crystal, system, method, remark, result
an O vacancy holding two H in amorphous In-Ga oxide (In:Ga = 1:5), mean over sites, r2SCAN meta-GGA, a learned potential made the glass; not checked against measurements; the RPA puts such levels lower in energy, "transition level (+2/0) below Ec -0.23 eV; (+2/0) charge transition level below the conduction band minimum, after any downhill hop in each charge state -0.21 eV"
N_O in amorphous In-Ga oxide (In:Ga = 3:1), mean over sites, HSE06 hybrid DFT, "a learned potential made the glass; not checked against measurements, and a related check on crystals missed; a single hole may be bound too weakly", donor level (+1/0) below Ec 0.27 eV; acceptor level (0/−1) below Ec 0.65 eV; donor level (+1/0) above Ev 2.01 eV; acceptor level (0/−1) above Ev 1.63 eV
N occupying the oxygen site in underdense a-InGaZnO₄ (ρ = 5.24 g cm⁻³), "at an O site originally bonded to Ga at 1.81 Å, Ga at 1.85 Å, Zn at 2.01 Å", HSE06 hybrid DFT, "a learned potential made the glass; not checked against measurements, and a related check on crystals missed; a single hole may be bound too weakly; one site in one model; may include the glass's own relaxation; includes a lasting rearrangement of the glass", acceptor level (0/−1) below Ec 0.64 eV; acceptor level (0/−1) above Ev 1.85 eV
amorphous indium gallium oxide (In:Ga = 1:1 in atomic ratio) with interstitial oxygen, "at a site where it rests at charge 0 as a peroxide ion, with O bonded to Ga at 1.90 Å, In at 2.43 Å, and O bonded to In at 2.12 Å, In at 2.14 Å", HISS, "a learned potential made the glass; not checked against measurements, and a related check on crystals missed; a single hole may be bound too weakly; one site in one model", acceptor level (0/−1) below Ec 0.47 eV; double acceptor level (−1/−2) below Ec 1.67 eV; acceptor level (0/−1) above Ev 3.03 eV; double acceptor level (−1/−2) above Ev 1.84 eV